Computed values

A lanthanum substitutional on hafnium neighboring an oxygen vacancy defect in monoclinic HfO₂ (P2₁/c) (at the O site with 3 Hf neighbors (average distance 2.08 Å), spin moment 0 μB in the +1 charge state and 1 μB in the 0 charge state) was studied in HSE (remark: the host also self-traps holes; such values missed their lab check), where its free-to-bound emission linewidth at 0 K (hole capture in charge state 0) equals 0.51 eV.